Crystal, Functional, Remark, Result
ScN (100) on top of Cu2HgSiS4 (110), r2SCAN+rVV10 with HSE06 band edges, -, band offset VBM(ScN) − VBM(Cu2HgSiS4) 0.26 eV; band offset CBM(ScN) − CBM(Cu2HgSiS4) -0.45 eV
Cs2TeCl6 (111) on top of hexagonal MoTe2 (0001), r2SCAN+rVV10 with HSE06 band edges, -, band offset VBM(Cs2TeCl6) − VBM(MoTe2) -1.49 eV; band offset CBM(Cs2TeCl6) − CBM(MoTe2) 0.49 eV
NdB3O6 (10-1) on top of NaYS2 (10-14), r2SCAN+rVV10 with HSE06 band edges, 4f levels left out, band offset VBM(NdB3O6) − VBM(NaYS2) -1.92 eV; band offset CBM(NdB3O6) − CBM(NaYS2) 2.34 eV
TiO2 (101) (I4_1/amd) on top of Ge2Sb2Te5 (0001), r2SCAN+rVV10 with HSE06 band edges, -, band offset VBM(TiO2) − VBM(Ge2Sb2Te5) -3.53 eV; band offset CBM(TiO2) − CBM(Ge2Sb2Te5) -0.27 eV
HfSe3 (001) on top of Ta3N5 (001), r2SCAN+rVV10 with HSE06 band edges, -, band offset VBM(HfSe3) − VBM(Ta3N5) -0.85 eV; band offset CBM(HfSe3) − CBM(Ta3N5) -2.25 eV
Pbcn CaB2O4(001) on R-3m RbErS2(10-14), r2SCAN+rVV10 with HSE06 band edges, 4f levels left out, band offset VBM(CaB2O4) − VBM(RbErS2) -2.58 eV; band offset CBM(CaB2O4) − CBM(RbErS2) 1.48 eV
SrGd2O4 (001) on top of cubic C (110), r2SCAN+rVV10 with HSE06 band edges, 4f levels left out, band offset VBM(SrGd2O4) − VBM(C) -0.62 eV; band offset CBM(SrGd2O4) − CBM(C) -0.84 eV
I-42d CuBSe2(110) on P21/c La2SiO5(10-1), r2SCAN+rVV10 with HSE06 band edges, -, band offset VBM(CuBSe2) − VBM(La2SiO5) 1.92 eV; band offset CBM(CuBSe2) − CBM(La2SiO5) -1.98 eV
KHgF3 (110) on top of cubic ZrO2 (110), r2SCAN+rVV10 with HSE06 band edges, -, band offset VBM(KHgF3) − VBM(ZrO2) 0.39 eV; band offset CBM(KHgF3) − CBM(ZrO2) -2.44 eV
BaCu2O2 (100) on top of BiTaO4 (010), r2SCAN+rVV10 with HSE06 band edges, -, band offset VBM(BaCu2O2) − VBM(BiTaO4) 1.49 eV; band offset CBM(BaCu2O2) − CBM(BiTaO4) -0.14 eV
SrMg2As2 (0001) on top of Bi2S3 (100), r2SCAN+rVV10 with HSE06 band edges, -, band offset VBM(SrMg2As2) − VBM(Bi2S3) 1.35 eV
"AlInP2 (112) [zincblende (110)] on top of AlInAs2 (112) [zincblende (110)], fit 2", r2SCAN+rVV10 with HSE06 band edges, not checked against measurements, band offset VBM(AlInP2) − VBM(AlInAs2) -0.57 eV; band offset CBM(AlInP2) − CBM(AlInAs2) 0.22 eV
LaYO3 (100) on top of InP (110), r2SCAN+rVV10 with HSE06 band edges, -, band offset VBM(LaYO3) − VBM(InP) -1.83 eV; band offset CBM(LaYO3) − CBM(InP) 3.15 eV
YScO3 (110) on top of trigonal GeO2 (10-10), r2SCAN+rVV10 with HSE06 band edges, -, band offset VBM(YScO3) − VBM(GeO2) 1.77 eV; band offset CBM(YScO3) − CBM(GeO2) 2.64 eV
F-43m AlSb(110) on I-42d ZnSiAs2(110), r2SCAN+rVV10 with HSE06 band edges, -, band offset VBM(AlSb) − VBM(ZnSiAs2) -0.09 eV; band offset CBM(AlSb) − CBM(ZnSiAs2) -0.23 eV
AlNbO4 (001) on top of t-ZrO2 (101), r2SCAN+rVV10 with HSE06 band edges, -, band offset VBM(AlNbO4) − VBM(ZrO2) 0.20 eV; band offset CBM(AlNbO4) − CBM(ZrO2) -0.38 eV